Computed values

An O atom (bonded to 1 In and 3 Ga; to 3 Ga without the defect; 3.77 Å from the defect) at interstitial H (charge -1; as a hydroxyl; nearest metals Ga at 2.4 Å, In at 2.5 Å, In at 2.8 Å, Ga at 2.9 Å and Ga at 3.0 Å) in amorphous In-Ga oxide (In:Ga = 1:2) was studied in HSE06 on r²SCAN geometries (remark: such values missed their lab check; a learned potential made the glass; it may ionize in a larger cell; metals trap two of the electrons, and in HSE06 such forms are almost never as stable as charge +1), where its quadrupole coupling C_Q of ¹⁷O equals 4.38 MHz.
Sb on N's site in beta-Si3N4 (space group P63/m) (charge +1, spin 1/2, on the N site with 3 Si at a mean 1.74 Å, about Cs symmetry, nucleus: Si with 3 N at 1.72 to 1.77 Å and 1 Sb at 2.41 Å, 2.41 Å from the atom with the most spin, mean of 2 alike) was studied in PBEsol on HSE06 geometries (remark: this charge is never the stable one; the isotropic part lacks core polarization), where its isotropic ²⁹Si hyperfine coupling a equals 4.02 MHz and its axial ²⁹Si hyperfine coupling b (A∥ = a + 2b) equals -1.74 MHz.
A Zn atom (bonded to 5 O at 1.98 to 2.32 Å) in amorphous indium gallium zinc oxide with an atomic ratio of In:Ga:Zn = 4:2:3 (no defects, quench #4) was studied in LAK on r²SCAN geometries (remark: such values missed their lab check; a learned potential made the glass), where its quadrupole coupling C_Q of ⁶⁷Zn equals -11.4 MHz.
the loss of H⁻ from SnH3(SiH3) on gas-phase electron attachment to leave neutral SnH2(SiH3) was studied in r²SCAN-D4//ωB97X-D3(BJ) (remark: not checked against measurements), where its thermochemical threshold energy at 0 K equals 2.35 eV.
Within r²SCAN + Boltzmann transport with a constant relaxation time, Y3Ge5 (space group Fdd2, #43) (r²SCAN geometry, a < c < b setting) (remark: this method missed its lab check on Hall coefficients for a constant mean free path; a component's sign depends on the scattering that is assumed; so anisotropic that a polycrystal's value can lie far from the mean) is found to have an ordinary weak-field Hall coefficient at 295 K (negative if electron-like) (field along a) of 1.31 ×10⁻¹⁰ m³/C, an ordinary weak-field Hall coefficient at 295 K (negative if electron-like) (field along b) of -0.637 ×10⁻¹⁰ m³/C, an ordinary weak-field Hall coefficient at 295 K (negative if electron-like) (field along c) of 9.14 ×10⁻¹⁰ m³/C and an ordinary weak-field Hall coefficient at 295 K (negative if electron-like) (averaged over directions) of 3.27 ×10⁻¹⁰ m³/C.
The complex formed by a tin-on-silicon substitution and interstitial oxygen in alpha-quartz silicon(IV) oxide (charge +1, spin 1/2, about C1 symmetry, nucleus: Si with 4 O at 1.59 to 1.62 Å, 5.17 Å from the atom with the most spin) was studied in hybrid DFT (HSE06), where its net spin on the atom (in its Voronoi cell) equals 0.000 electrons.
wurtzite GaN with Zn on 25% of the cation sites and Nb on 12.5% of the cation sites (stress-free, one quasi-random Ga30Zn12Nb6N48 cell) was studied in hybrid DFT (HSE06) (remark: not checked against measurements), where its lattice constant a equals 3.244 Å and its lattice constant c equals 5.226 Å.
The reaction NH3(g) + CH3* → NH2* + CH4(g) (exchange with a surface group; the molecule's H atom bonds to the surface group's C atom, and the rest of the molecule stays on the surface) at a surface Ga atom on (0001) surface of GaN with hydrogen coverage outside the reaction site and a single silicon atom in the nearest like top-layer position not bonded to that site (0.75 ML H coverage, H on an adjacent Ga, 1.05 nm² surface cell) was studied in ωB97M-V//r²SCAN+rVV10 (remark: not checked against measurements), where its adsorption energy before reaction (negative if bound) equals -1.97 eV, its reaction energy (from the separated reactants to the separated products) equals -0.61 eV, its reaction energy (from the separated reactants to the adsorbed products, before desorption) equals -0.66 eV and its desorption energy of the gaseous product equals 0.05 eV.
Within scalar-relativistic MP2, an isolated pair of neutral Li and Tc atoms (lowest electronic state found, relative to the separate atoms) (remark: not checked against measurements) is found to have an interaction energy (0.1 Å apart) of 8804.9 eV, an interaction energy (0.125 Å apart) of 6072.4 eV, an interaction energy (0.15 Å apart) of 4392.5 eV, an interaction energy (0.2 Å apart) of 2566.4 eV, an interaction energy (0.25 Å apart) of 1667.4 eV and an interaction energy (0.3 Å apart) of 1142.9 eV.
Within r²SCAN+rVV10, AlCl3 on bare t-W2N(001) (β-Mo2N structure type) (coverage 0.68 per nm², reacted: split into AlCl2 (on W) and Cl (on W), 1 Al-Cl bond opened) (remark: this method missed its lab check; counts from the monomer, though the vapour can be largely dimers; the surface is metastable, as it has a lower form; other products may be lower) is found to have a reactive adsorption energy from the gas (negative if exothermic) of -3.99 eV.
Within DFT (r2SCAN), an O atom (neighbours Ga at 1.82 Å (which has 3 O), In at 2.08 Å (5 O), In at 2.19 Å (6 O); 2.92 Å from the defect) at an O vacancy (charge +1; the missing O was bonded to 1 In, 1 Ga and 1 Zn; nearest metals Ga at 1.6 Å, Zn at 1.7 Å, In at 2.3 Å, Zn at 3.4 Å and In at 3.5 Å) in amorphous indium gallium zinc oxide with an atomic ratio of In:Ga:Zn = 5:1:3 (remark: not checked against measurements; a learned potential made the glass; it may ionize in a larger cell; this form is never the stable one in HSE06) is found to have an isotropic ¹⁷O hyperfine coupling of -54.2 MHz, a principal ¹⁷O hyperfine value (smallest in size) of -42.1 MHz, a principal ¹⁷O hyperfine value (middle in size) of -42.5 MHz and a principal ¹⁷O hyperfine value (largest in size) of -77.9 MHz.
Y_Zr–V_O complex at the 180° (100) domain wall in orthorhombic Pca2_1 ZrO2 (with the tetragonal pattern reversed and the polar layers in register, charge +1, defect at (0, 0, 0) and (0.25, -0.25, 0.25) of the non-polar parent's cell, 3-fold O site, one defect per 51 Å² of wall) was studied in r²SCAN+rVV10 (remark: the defect changes its form as the wall passes), where its shortest bond of Y (at its best place at the wall) equals 2.15 Å, its Bader charge of Y (at its best place at the wall) equals 2.24 e, its shortest bond of Y (in its preferred domain) equals 2.11 Å and its Bader charge of Y (in its preferred domain) equals 2.22 e.
Within transition-state theory on optB88-vdW//r²SCAN+rVV10, the reaction Hf(NMe2)4 → Hf(NMe2)3* + NMe2* (Hf(NMe2)4 = tetrakis(dimethylamido)hafnium) at a full inhibitor layer of CF3COOH (bound by CF3COOH → C2O2F3* + ½ H2; 6.1 per nm²) on bare (111) face of copper (1.48 nm² supercell, gas pressure 10 Pa) (remark: not checked against measurements; a lower path may exist; from a constrained structure, not a true saddle; the adsorbed precursor is ionized, so this holds only at about one per cell; the inhibitors move aside, over an unknown barrier; with estimated vibrations) is found to have a log10 of the rate constant of the reaction from the adsorbed state in s⁻¹ (250 °C) of -37.5.
Within optB88-vdW//rev-vdW-DF2, the reaction B2* → 2 B* on Al-terminated θ-CuAl2(001) (remark: not checked against measurements) is found to have a reaction energy (each species adsorbed separately) of 0.17 eV.
Within B2GP-PLYP-D3(BJ)//ωB97X-D3(BJ), electron-induced dipolar dissociation (DD) of an isolated Ga(OAc) molecule into Ga⁺ and [OAc]⁻ (remark: not checked against measurements) is found to have a thermochemical threshold energy at 0 K of 7.50 eV.
Within RPBE on rescaled r²SCAN geometries, a freestanding 0.72 nm (010) film of PtSi (platinum monosilicide) (space group Pnma, #62) (4-monolayer film, J ∥ [100], 300 K) (remark: not checked against measurements) is found to have a ballistic conductance per width (Fermi level shifted by -0.2 eV) of 4.52 G₀/nm, a ballistic conductance per width (Fermi level shifted by -0.1 eV) of 4.79 G₀/nm, a ballistic conductance per width (Fermi level shifted by +0.1 eV) of 4.31 G₀/nm and a ballistic conductance per width (Fermi level shifted by +0.2 eV) of 3.94 G₀/nm.